Simulation summary

[r²SCAN] Li3Mg2OsO6 (space group C2/m, #12): ΔHf = -2.2 eV/atom
[r²SCAN] Sc3Ag2Zn9 (space group Immm): ΔHf = -0.3 eV/atom
[r²SCAN] La2ScPt4Si3 (space group P-4m2, #115): ΔHf = -1.2 eV/atom
[r2SCAN+U] CuMgMn3O8 (space group C2/m, #12): ΔHf = -1.8 eV/atom
[r²SCAN] LiAcAgGe2 (space group I-4m2, #119): ΔHf = -0.6 eV/atom
[r2SCAN+rVV10] C12H8CuN2O4 (space group Cc): ΔHf = -0.3 eV/atom
[r²SCAN] CaPtAl (space group Pnma): ΔHf = -1.0 eV/atom
[r2SCAN+rVV10] BaSrPtGe (space group R3m, #160): ΔHf = -0.7 eV/atom